First-principles data

Task: estimate the r2SCAN meta-GGA result for a He interstitial in trinickel silicide [Pm-3m, no. 221] (lowest-energy site, He coordinated by 3 Ni and 1 Si).
Answer: QTAIM atomic charge q(He) -0.11 e and He Bader volume 3.3 Å3